Computed values

crystal, symmetry, case, functional, remark, result
o-HfO₂, No. 29, "complex of nitrogen substituting for oxygen and a vacancy on the oxygen sublattice, 0 charge state, spin-1/2, at O sites with 3 and 4 Hf neighbors at average distances of 2.10 and 2.18 Å respectively, near-C1 symmetry", HSE06, the electron may be partly the host's own, sum of Hf atomic spin populations 0.63 electrons; sum of N atomic spin populations 0.06 electrons; sum of O atomic spin populations 0.31 electrons
ordered Hf₀.₅Zr₀.₅O₂, No. 7, "vacancy on the oxygen sublattice, ferroelectric orthorhombic phase with alternating (001) planes of Hf and Zr, q = +1, S = 1/2, at the O site neighboring 1 Hf and 2 Zr at 2.11 Å on average, near-C1 symmetry", r²SCAN on HSE06 geometries, -, sum of Hf atomic spin populations 0.20 electrons; sum of O atomic spin populations 0.36 electrons; sum of Zr atomic spin populations 0.44 electrons
HfSiO₄, No. 141, "silicon on the hafnium site, +2 charge state, S = 1, near-C1 symmetry", PBEsol on HSE06 geometries, "a lower, rearranged state exists", sum of Hf atomic spin populations -0.03 electrons; sum of O atomic spin populations 2.06 electrons; sum of Si atomic spin populations -0.03 electrons